Calculated properties

TaCoSi (space group Pnma), neutral missing Ta atom (V_Ta), 24-atom supercell, referenced to the pure elements
functional: PBEsol
ΔEf: 3.75 eV

La5Ga2Sn (space group I4/mcm), neutral Sn-on-Ga antisite defect (Sn_Ga), 32-atom supercell, referenced to the pure elements
functional: r2SCAN+SOC
remark: doubtful: it includes the strain energy of another functional's geometry
ΔEf: -0.64 eV